With PET-OMat-S+D3(BJ) (machine-learned potential), we obtain for a 2D form of HfZrSSe3 in Cm (3L) a cleavage energy Ecl of 0.44 J/m².
With HISS, we obtain for the MgCdSSe(010) surface in Pmc21 (slab thickness = 7.2 Å) a computed band-gap energy of 3.36 eV.
Calculations on a neutral native oxygen interstitial (O_i) in PbC4O4 in I41/amd (36-atom simulation cell, with respect to the elemental phases) with DFT (LDA) (remark: doubtful: it includes the strain energy of another functional's geometry) yield an energy of formation of 2.28 eV.
With AM05+U, we obtain for Mn2Cr3AlSe8 in R-3m a largest on-site spin moment of 4.477 μB.
With DFT-r2SCAN, we obtain for barium substituting for rubidium (Ba_Rb) in RbKCuAs in P21/m (1/8 substitution) a lattice parameter along the a axis of 6.107 Å, a cell length b of 5.895 Å, a length of lattice vector c of 6.718 Å, an average distance from the impurity site to the 14 nearest atoms of 3.647 Å and a relative change in mean atomic volume of -1.075 %.
With DFT-r2SCAN, we obtain for phosphorus substituting for oxygen (P_O) (site 3 of 4) in La3AlO6 in Cmc21 (1/24 substitution) a substitution energy of 6.62 eV.
Calculations on a neutral Ti vacancy in Ti2WGe2 in P4/mbm (30-atom cell) with rev-vdW-DF2 yield a density of states within about 0.4 eV of the Fermi energy of 0.501 states/eV per atom.
Calculations on the (001) surface of Y5AsSb4 in I4/mmm (15.1 Å film) with DFT-r2SCAN yield a density of states within about 0.2 eV of the Fermi energy of 0.102 states/eV per atom.
With DFT-PBEsol, we obtain for the Mg2Pt3Pd8(010) surface in P-1 (slab thickness = 11.8 Å) a WF of 4.58 eV.
Calculations on nickel substituting for palladium (Ni_Pd) in Pd2B in Pnnm (25% Ni doping) with optB86b-vdW yield a density of states within about 0.4 eV of the Fermi energy of 0.301 states/eV per atom.
Calculations on Ba2CuGa7 in P4mm with r2SCAN+SOC (remark: doubtful) yield a density of states within about 0.4 eV of the Fermi energy of 0.331 states/eV per atom.
With optB88-vdW, we obtain for La2TiIr4Ge3 in P-4m2 (remark: doubtful: the average over energy may be far from the value at the Fermi level itself, and can even change the other way) a density of states within about 0.4 eV of the Fermi energy of 0.672 states/eV per atom.